Within r2SCAN meta-GGA, C_i in bcc Mo at the asymmetric Σ75 GB (3 -4 0)/(2 -11 10), 52.2° (site ranked 26 of 140 by stability with a machine-learned interatomic potential (1 = most stable), 0.67 solute atoms/nm²) (remark: not checked against measurements) is found to have a segregation energy from its most stable site in bulk Mo (negative if bound) of -1.56 eV.